elemental silicon (R-3m), Si_i^0, (111)-oriented, in-plane biaxial strain of +1%, supercell size 32 atoms by DFT (PBEsol) => displacement d_max of the most displaced host atom 0.166 Å
TaNbO5 (C2/m), v_Nb^0, 28 atoms per supercell by DFT (PBE) => displacement d_max of the most displaced host atom 3.087 Å